Simulation summary

Calculations on CoMnSb (space group I-4m2, #119) with GGA-PBEsol (remark: not the ground state) yield an electronic DOS in a window of about ±0.4 eV centered on the Fermi energy of 0.856 states/eV per atom and a highest spin magnetic moment among all atomic sites of 3.221 μB.

Calculations on Ag4Al7Co (space group P2/m, #10) (under an applied pressure of 4 GPa) with r²SCAN yield an electronic DOS in a window of about ±0.4 eV centered on the Fermi energy of 0.347 states/eV per atom.

With GGA-PBEsol, we obtain for HfSi8TiZr2 (space group Amm2, #38) an electronic DOS in a window of about ±0.4 eV centered on the Fermi energy of 0.273 states/eV per atom.

With GGA-PBEsol, we obtain for GaGe11 (space group Cm) (remark: doubtful) an electronic DOS in a window of about ±0.4 eV centered on the Fermi energy of 0.383 states/eV per atom.

With GGA-PBEsol, we obtain for CrMo2N6Zr3 (space group P3m1, #156) (remark: not the ground state) an electronic DOS in a window of about ±0.4 eV centered on the Fermi energy of 0.467 states/eV per atom, a spin polarization near EF of 8.23 % and a highest spin magnetic moment among all atomic sites of 1.711 μB.

Calculations on Co4GeNi4Si3 (space group Pm, #6) (under uniaxial strain of +2% in the [010] direction) with GGA-PBE yield an electronic DOS in a window of about ±0.4 eV centered on the Fermi energy of 0.780 states/eV per atom, an energy relative to the unstrained structure of 3.088 meV per atom and a uniaxial stress (+ tensile, − compressive) of 4.427 GPa.

Calculations on Mn8SiZr3 (space group P3m1, #156) (under uniaxial strain of -2.4% in the [0001] direction) with GGA-PBEsol yield an electronic DOS in a window of about ±0.4 eV centered on the Fermi energy of 1.230 states/eV per atom, a spin polarization near EF of 0.71 %, a highest spin magnetic moment among all atomic sites of 0.254 μB, an energy relative to the unstrained structure of 5.223 meV per atom and a uniaxial stress (+ tensile, − compressive) of -5.020 GPa.

With GGA-PBE, we obtain for Nb3W3C2N4 (space group Cm) (+0.75% biaxial strain in the (001) plane) an electronic DOS in a window of about ±0.4 eV centered on the Fermi energy of 0.191 states/eV per atom, an energy relative to the unstrained structure of 2.421 meV per atom and an average in-plane stress (tensile positive) of 4.967 GPa.

With rSCAN, we obtain for Ir4NiSi10 (space group I4/m) an electronic DOS in a window of about ±0.4 eV centered on the Fermi energy of 0.278 states/eV per atom.

With PBE+D3(BJ), we obtain for Al4O3 (space group P21/m, #11) an electronic DOS in a window of about ±0.4 eV centered on the Fermi energy of 0.115 states/eV per atom.

Calculations on HfZr4Ti3Si8 (space group Pm) (+1.5% biaxial strain in the (001) plane) with LAK yield an electronic DOS in a window of about ±0.4 eV centered on the Fermi energy of 0.327 states/eV per atom.

Calculations on Al6CuNi4Pt (space group Pm, #6) (under uniaxial strain of +1% in the [010] direction) with AM05 yield an electronic DOS in a window of about ±0.4 eV centered on the Fermi energy of 0.330 states/eV per atom.